{"formula": "intermediate formed when WH3F3 undergoes gas-phase ligand exchange with AlH3 to yield WH4F2 and AlH2F", "case": "singlet state, after bond formation but before bond cleavage", "xc": "ωB97M-V//ωB97X-D3(BJ)", "remark": "not checked against measurements", "enthalpy relative to the separated reactants at 298 K [kJ mol⁻¹]": -172.6}
{"formula": "reactant complex of the gas-phase oxidative addition Ru(cymene) + Si2H6 → Ru(cymene)(SiH3)2", "case": "triplet; cymene: p-cymene", "xc": "PBE0-D3(BJ)//ωB97X-D3(BJ) (ωB97X-V for some structures)", "remark": "not checked against measurements", "enthalpy relative to the separated reactants at 298 K [kJ mol⁻¹]": -16.2}
{"formula": "product complex of the gas-phase protolysis Ni(CH2CHCH2)Cp + HBr → NiCpBr + CH3CHCH2", "case": "calculated as a singlet", "xc": "r²SCAN-D4//ωB97X-D3(BJ)", "remark": "not checked against measurements", "enthalpy relative to the separated reactants at 298 K [kJ mol⁻¹]": -114.9}
{"formula": "the product complex of the gas-phase ligand exchange Ti(CH3)Cl3 + Al(N(CH3)2)3 → Ti(N(CH3)2)Cl3 + Al(N(CH3)2)2(CH3)", "case": "singlet", "xc": "PBE0-D3(BJ)//ωB97X-D3(BJ)", "remark": "not checked against measurements", "enthalpy relative to the separated reactants at 298 K [kJ mol⁻¹]": -188.8}
{"formula": "intermediate of the gas-phase ligand exchange Pt(CH3)3Cp + Zn(C2H5)2 → Pt(C2H5)(CH3)2Cp + Zn(C2H5)(CH3)", "case": "singlet state, after bond formation but before bond cleavage", "xc": "r²SCAN-D4//ωB97X-D3(BJ)", "remark": "not checked against measurements", "enthalpy relative to the separated reactants at 298 K [kJ mol⁻¹]": 63.2}
{"formula": "encounter complex for gas-phase conversion of SnCl2 and Al(C2H5)3 into Sn(C2H5)Cl and Al(C2H5)2Cl by ligand exchange", "case": "calculated as a singlet", "xc": "PBE0-D3(BJ)//ωB97X-D3(BJ)", "remark": "not checked against measurements", "enthalpy relative to the separated reactants at 298 K [kJ mol⁻¹]": -60.7}
{"formula": "the product complex of the gas-phase silylation MoOCl3 + SiH2Cl2 → MoO(SiHCl2)Cl2 + HCl", "case": "doublet", "xc": "ωB97M-V//ωB97X-D3(BJ)", "remark": "not checked against measurements", "enthalpy relative to the separated reactants at 298 K [kJ mol⁻¹]": 32.9}
{"formula": "reactant-side complex (gas-phase protolysis, SiF4 + HN(CH3)2 → SiF3N(CH3)2 + HF)", "case": "calculated as a singlet", "xc": "PW6B95-D3(BJ)//ωB97X-D3(BJ)", "remark": "not checked against measurements", "enthalpy relative to the separated reactants at 298 K [kJ mol⁻¹]": -54.2}